| Compound | Space group | System | Functional | Lowest ω_opt(Γ) (< 0 if imaginary) [1/cm] |
|---|---|---|---|---|
| tetragonal WSi2 | #139 | -2.4% (001) biaxial strain | PET-MAD-S 1.6 (machine-learned potential) | 307.6 |
| TiWCu4 | F-43m | - | EAM (force field) | 71.27 |
| zinc-blende CdTe | - | +1.2% (001) biaxial strain | PBE | 127.8 |
| NiHfGe | #216 | -1% (001) biaxial strain | MACE-MPA-0+D3(BJ) (machine-learned potential) | 186.2 |